Simulation summary

non-crystalline InGaZnO4, O atom (bonded to 1 Ga and 2 Zn; 3.22 Å from the defect) at interstitial H (charge +1; as a hydroxyl; nearest metals Zn at 2.4 Å, Ga at 2.5 Å, In at 2.8 Å, In at 2.9 Å and Zn at 2.9 Å) | r2SCAN (remark: such values missed their lab check; a learned potential made the glass; includes a lasting rearrangement of the glass) | C_Q(¹⁷O): 6.39 MHz | asymmetry ηQ of the quadrupole coupling tensor: 0.48